{"formula": "rock-salt PSn", "case": "substitutional bismuth on the tin site (Bi_Sn), 1 in every 16 substituted", "xc": "DFT (PBEsol)", "a [Å]": 5.532, "average distance from the impurity site to the 6 nearest atoms [Å]": 2.823, "ΔV/V (per-atom volumes) [%]": 0.903}
{"formula": "Cs₂Ni₃Se₄", "sg": "Fmmm", "xc": "DFT (PBE)", "a [Å]": 6.259, "b-axis lattice constant [Å]": 10.67, "length of lattice vector c [Å]": 15.36, "mass per unit volume [g/cm³]": 4.904, "average nearest-neighbor distance [Å]": 2.635, "mean Ni–neighbor distance (4 nearest neighbors) [Å]": 2.347}